First-principles data

With r²SCAN+rVV10, we obtain for the reaction Ga(NMe2)2* + F* + HNMe2(g) → Ga(NMe2)3* + HF(g) at a top Ga atom (originally bonded to 6 F) on sixfold-coordinated site on GaF₃(011̄2) (surface area of 2.01 nm² per cell) (remark: not checked against measurements; a state may be metastable) a reaction energy of the ligand's uptake of 0.22 eV.
Calculations on the reaction PbBr* + F* + HBr(g) → PbBr2* + HF(g) at a top Pb atom (originally bonded to 7 F) on β-phase PbF₂(111) (surface area of 1.35 nm² per cell) with ωB97M-V//r²SCAN+rVV10 (remark: not checked against measurements; may include a rearrangement of the surface) yield a reaction energy of the ligand's uptake of -0.66 eV.
With r²SCAN+rVV10, we obtain for the reaction Al* + en(g) → Al(en)* (en = ethylenediamine) at a top Al atom (originally bonded to 3 F and 3 O) on F-terminated α-Al₂O₃(0001) (10.2 F/nm²) (with surface reconstruction, 1.37 nm² surface cell) (remark: not checked against measurements; a state may be metastable; the surface has many rebuilt forms, and lower ones may exist) a reaction energy of the ligand's uptake of -3.39 eV.
With RPBE//r²SCAN+rVV10, we obtain for the reaction Zn(OiPr)* + F* + iPrOH(g) → Zn(OiPr)2* + HF(g) at a top Zn atom (originally bonded to 5 F) on ZnF₂ surface with (110) orientation (surface area of 1.65 nm² per cell) (remark: not checked against measurements; a state may be metastable) a reaction energy of the ligand's uptake of 1.28 eV.
With HSE06-D3(BJ)//r²SCAN+rVV10, we obtain for the reaction Zr* + F* + CH3SH(g) → Zr(SCH3)* + HF(g) at a top Zr atom (originally bonded to 6 F; already out on the surface, 6.4 Å from its lattice site) on m-ZrO₂(1̄11) fluorinated to 18.0 F per nm² (with surface reconstruction, 1.33 nm² surface cell) (remark: not checked against measurements; the surface has many rebuilt forms, and lower ones may exist; the surface is metastable, as it has a lower form) a reaction energy of the ligand's uptake of 0.57 eV.
Calculations on the reaction Sc* + F* + Hdmae(g) → Sc(dmae)* + HF(g) (dmae = 2-dimethylaminoethoxide) at a top Sc atom (originally bonded to 5 F) on ScF₃(100) surface at its five-coordinated site (surface area of 1.62 nm² per cell) with r²SCAN+rVV10 (remark: not checked against measurements; includes a rearrangement of the surface) yield a reaction energy of the ligand's uptake of -0.81 eV.
Calculations on the reaction Mg* + F* + H(Me2amd)(g) → Mg(Me2amd)* + HF(g) (Me2amd = N,N'-dimethylacetamidinate) at a top Mg atom (originally bonded to 5 F) on MgF2(110) (1.58 nm² cell) with HSE06-D3(BJ)//r²SCAN+rVV10 (remark: not checked against measurements) yield a reaction energy of the ligand's uptake of 0.29 eV.
Calculations on the reaction Hf(OCH3)3* + F* + Si(CH3)3(OCH3)(g) → Hf(OCH3)4* + SiF(CH3)3(g) at a top Hf atom (originally bonded to 6 F) on HfF₄ surface with (1̄11) orientation (surface area of 1.78 nm² per cell) with r²SCAN+rVV10 (remark: not checked against measurements; a state may be metastable) yield a reaction energy of the ligand's uptake of -0.09 eV.
With rev-vdW-DF2//r²SCAN+rVV10, we obtain for the reaction La* + dmpe(g) → La(dmpe)* (dmpe = 1,2-bis(dimethylphosphino)ethane) at a top La atom (originally bonded to 8 Cl) on LaCl3(10-10) (1.96 nm² cell) (remark: not checked against measurements) a reaction energy of the ligand's uptake of -1.96 eV.
With r²SCAN+rVV10, we obtain for the reaction Sn(SCH3)2* + F* + CH3SH(g) → Sn(SCH3)3* + HF(g) at a top Sn atom (originally bonded to 5 O and 1 F) on fluorinated rutile SnO2(110), with 9.3 F per nm² (1.29 nm² cell) (remark: not checked against measurements; a state may be metastable; sensitive to the slab's thickness) a reaction energy of the ligand's uptake of -0.42 eV.
Calculations on the reaction Ag* + DME(g) → Ag(DME)* (DME = 1,2-dimethoxyethane) at a top Ag atom (originally bonded to 4 Cl) on AgCl surface with (100) orientation (surface area of 1.81 nm² per cell) with rev-vdW-DF2//r²SCAN+rVV10 (remark: not checked against measurements; the whole slab distorted, so it may not be the real surface) yield a reaction energy of the ligand's uptake of -0.63 eV.
With ωB97M-V//r²SCAN+rVV10, we obtain for the reaction Cu* + N2H4(g) → Cu(N2H4)* at a top Cu atom (originally bonded to 3 Cl) on CuCl surface with (110) orientation (surface area of 1.60 nm² per cell) (remark: not checked against measurements; the whole slab distorted, so it may not be the real surface) a reaction energy of the ligand's uptake of -0.85 eV.
With HSE06-D3(BJ)//r²SCAN+rVV10, we obtain for the reaction Cr(HCOO)* + HCOOH(g) → Cr(HCOO)2* + H* (on O) at a top Cr atom (originally bonded to 5 O) on (011̄2)-oriented Cr₂O₃ with a clean surface (surface area of 1.32 nm² per cell) (remark: not checked against measurements; a state may be metastable) a reaction energy of the ligand's uptake of -1.65 eV.
Calculations on the reaction Si(tfac)3* + Htfac(g) → Si(tfac)4* + H* (on O) (tfac = trifluoroacetylacetonate) at a top Si atom (originally bonded to 4 O) on amorphous SiO₂ at a free-OH density of 1.4 nm⁻² (surface area of 1.45 nm² per cell) with HSE06-D3(BJ)//r²SCAN+rVV10 (remark: not checked against measurements; a state may be metastable; another Si also takes a fifth neighbour, which the equation doesn't show; crowded by its periodic images; one patch of a glass that a learned potential made; the site is in a strained three-membered ring; the surface is metastable, as it has a lower form) yield a reaction energy of the ligand's uptake of -0.65 eV.
Calculations on the reaction Ba(CO)* + CO(g) → Ba(CO)2* at a top Ba atom (originally bonded to 7 F) on BaF2(111) (1.48 nm² cell) with ωB97M-V//r²SCAN+rVV10 (remark: not checked against measurements; a state may be metastable) yield a reaction energy of the ligand's uptake of -0.15 eV.
Calculations on the reaction Cd* + F* + HI(g) → CdI* + HF(g) at a top Cd atom (originally bonded to 7 F) on CdF2(111) (1.50 nm² cell) with r²SCAN+rVV10 (remark: not checked against measurements) yield a reaction energy of the ligand's uptake of -1.22 eV.
With RPBE//r²SCAN+rVV10, we obtain for the reaction Ti* + F* + HCOOH(g) → Ti(HCOO)* + HF(g) at a top Ti atom (originally bonded to 4 O and 2 F) on fluorinated anatase TiO2(101), with 10.3 F per nm² (1.16 nm² cell) (remark: not checked against measurements) a reaction energy of the ligand's uptake of 0.88 eV.
With ωB97M-V//r²SCAN+rVV10, we obtain for the reaction Li* + DME(g) → Li(DME)* (DME = 1,2-dimethoxyethane) at a top Li atom (originally bonded to 5 F) on LiF surface with (100) orientation (surface area of 1.18 nm² per cell) (remark: not checked against measurements) a reaction energy of the ligand's uptake of -0.66 eV.
Calculations on the reaction Mn(CNCH3)* + CNCH3(g) → Mn(CNCH3)2* at a top Mn atom (originally bonded to 5 Cl) on MnCl₂ surface with (101̄4) orientation (surface area of 1.58 nm² per cell) with RPBE//r²SCAN+rVV10 (remark: not checked against measurements; a state may be metastable) yield a reaction energy of the ligand's uptake of 0.02 eV.
With HSE06-D3(BJ)//r²SCAN+rVV10, we obtain for the reaction Y(NMe2)2* + F* + Ga(NMe2)3(g) → Y(NMe2)3* + GaF(NMe2)2(g) at a top Y atom (originally bonded to 3 O and 3 F) on fluorine-terminated bixbyite-type Y₂O₃(111) with a F surface density of 3.1 nm⁻² (surface area of 1.94 nm² per cell) (remark: not checked against measurements; a state may be metastable) a reaction energy of the ligand's uptake of 1.58 eV.
Calculations on the reaction Zr(CH3COO)* + F* + CH3COOH(g) → Zr(CH3COO)2* + HF(g) at the added Zr atom (originally bonded to 6 F) on β-ZrF₄(100) with one added ZrF₄ unit (surface area of 1.54 nm² per cell) with HSE06-D3(BJ)//r²SCAN+rVV10 (remark: not checked against measurements) yield a reaction energy of the ligand's uptake of -0.35 eV.
With HSE06-D3(BJ)//r²SCAN+rVV10, we obtain for the reaction Hf(PMe3)* + PMe3(g) → Hf(PMe3)2* at a top Hf atom (originally bonded to 6 F) on HfOF₂ in the amorphous phase (surface area of 1.39 nm² per cell) (remark: not checked against measurements; a state may be metastable; one site of one small amorphous model) a reaction energy of the ligand's uptake of -1.21 eV.
Calculations on the reaction Al(NH2)2* + F* + NH3(g) → Al(NH2)3* + HF(g) at a top Al atom (originally bonded to 6 F) on sixfold-coordinated site on the α-AlF₃ (011̄2) surface (surface area of 1.92 nm² per cell) with HSE06-D3(BJ)//r²SCAN+rVV10 (remark: not checked against measurements) yield a reaction energy of the ligand's uptake of 0.75 eV.
With r²SCAN+rVV10, we obtain for the reaction Sr* + F* + iPrOH(g) → Sr(OiPr)* + HF(g) at a top Sr atom (originally bonded to 7 F) on SrF₂ surface with (111) orientation (surface area of 1.29 nm² per cell) (remark: not checked against measurements) a reaction energy of the ligand's uptake of 0.71 eV.